{"formula": "Sb3TeS", "sg": "P2/m", "case": "(1,1) superlattice", "xc": "PET-OMat-S (machine-learned potential)", "bulk modulus [GPa]": 40}
{"formula": "PtAgB", "sg": "P-6m2", "case": "(2,2) superlattice", "xc": "DFT-PBEsol", "formation energy [eV per atom]": 0.23}